Calculated properties

## 2H-aluminum nitride, Hf–Li complex (Hf(Al)–Li(Al)), charge +1, spin 1, about Cs symmetry, nucleus: Al with 4 N at 1.87 to 1.89 Å, 1.89 Å from the atom with the most spin, mean of 2 alike, the higher in isotropic coupling's size of 2 such
HSE06 hybrid DFT results
remark: the isotropic part lacks core polarization
aluminum-27 A-tensor principal value closest to zero: -13.1 MHz
intermediate-magnitude principal value of the ²⁷Al hyperfine tensor: -14.6 MHz
largest-magnitude principal value of the ²⁷Al hyperfine tensor: -15.0 MHz